crystal  symmetry  system  lab value  functional  result
Hg3STe2  P3m1  -  -  PET-OMAD-S (machine-learned potential)  shear modulus (Hill average) 12.74 GPa; Young's modulus (Hill average) 34.84 GPa; elastic constant C11 65.51 GPa; elastic constant C12 33.18 GPa; elastic constant C13 30.59 GPa; elastic constant C33 74.69 GPa
ordered MgSn0.5Ge0.5O3  No. 146  -  -  SevenNet-l3i5 (machine-learned potential)  shear modulus (Hill average) 78.96 GPa; Young's modulus (Hill average) 201.5 GPa; elastic constant C11 295.9 GPa; elastic constant C12 122.6 GPa; elastic constant C13 74.15 GPa; elastic constant C33 235.9 GPa
Pd3Ni5Si8  Cm  -  -  PET-OMat-S (machine-learned potential)  shear modulus (Hill average) 58.49 GPa; Young's modulus (Hill average) 155.7 GPa
Al2GaP3  No. 119  -  -  GFN1-xTB (tight binding)  shear modulus (Hill average) 36.97 GPa; Young's modulus (Hill average) 93.66 GPa; elastic constant C11 123.4 GPa; elastic constant C12 28.13 GPa; elastic constant C13 49.90 GPa; elastic constant C33 99.63 GPa
W5Nb  No. 65  -  -  PET-MAD-S 1.6 (machine-learned potential)  shear modulus (Hill average) 107.8 GPa; Young's modulus (Hill average) 276.0 GPa
Ga5P4As  Imm2  on the lattice of Al5P4As  -  GGA-PBE  shear modulus (Hill average) 49.10 GPa; Young's modulus (Hill average) 120.5 GPa
Ta3Cr2TiC6  No. 143  -  -  SevenNet-0 (machine-learned potential)  shear modulus (Hill average) 44.59 GPa; Young's modulus (Hill average) 124.2 GPa; elastic constant C11 236.2 GPa; elastic constant C12 176.2 GPa; elastic constant C13 144.0 GPa; elastic constant C33 344.4 GPa
V2WHfO8  No. 3  -  -  PET-OMat-S (machine-learned potential)  shear modulus (Hill average) 49.96 GPa; Young's modulus (Hill average) 135.1 GPa; Poisson's ratio (Hill average) 0.352; longitudinal speed of sound in a polycrystal 5.881 km/s; transverse speed of sound in a polycrystal 2.811 km/s; elastic Debye temperature 400.7 K
silicon  No. 12  -  Si (Fd-3m): shear modulus = 68.1 GPa (treated as isotropic solid), microindentation hardness = 11.27 GPa; Si (cubic, Fd-3m): Poisson's ratio = 0.28; Si (diamond structure, Fd-3m): longitudinal speed of sound = 8433 m/s, or 8.433 km/s; Si (phase not stated): Young's modulus = 160 GPa (membrane material)  LDA  shear modulus (Hill average) 56.39 GPa; Young's modulus (Hill average) 139.4 GPa; Poisson's ratio (Hill average) 0.236; Vickers hardness (empirical estimate) 8.514 GPa; longitudinal speed of sound in a polycrystal 8.434 km/s
hcp nickel  No. 194  -  Ni (Fm-3m): shear modulus = 76 GPa (electroformed), longitudinal speed of sound = 5700 m/s, or 5.7 km/s (293 K), transverse speed of sound = 3 km/s (isotropic); Ni (fcc, Fm-3m): Young's modulus = 210 GPa, Poisson's ratio = 0.31  EAM (force field)  shear modulus (Hill average) 72.92 GPa; Young's modulus (Hill average) 189.6 GPa; energy relative to the fcc structure 20.15 meV/atom; Poisson's ratio (Hill average) 0.300; longitudinal speed of sound in a polycrystal 5.350 km/s; transverse speed of sound in a polycrystal 2.858 km/s
Hf3SrBa2O9  No. 123  -  -  MACE-MPA-0 (machine-learned potential)  shear modulus (Hill average) 97.21 GPa; Young's modulus (Hill average) 242.7 GPa; Poisson's ratio (Hill average) 0.248; longitudinal speed of sound in a polycrystal 6.073 km/s; transverse speed of sound in a polycrystal 3.513 km/s; elastic Debye temperature 474.6 K
CSi2O6  C2  -  -  MACE-MPA-0 (machine-learned potential)  shear modulus (Hill average) 68.37 GPa; Young's modulus (Hill average) 163.5 GPa; Poisson's ratio (Hill average) 0.196; longitudinal speed of sound in a polycrystal 8.000 km/s; transverse speed of sound in a polycrystal 4.920 km/s; elastic Debye temperature 732.9 K